Computed values

[MS-PBEl] intermetallic Pt4Pd4Bi (#139), (110) face, 12.0 Å thick film (remark: doubtful: it includes the strain energy of another functional's geometry): surface formation energy = 1.94 J m⁻²
[PBEsol] intermetallic U3Fe2PtGa3 (#143): density of states N(E) averaged over approximately E_F ± 0.4 eV = 1.603 states/eV per atom, spin polarisation near the Fermi level = 36.65 %, largest on-site spin moment = 1.039 μB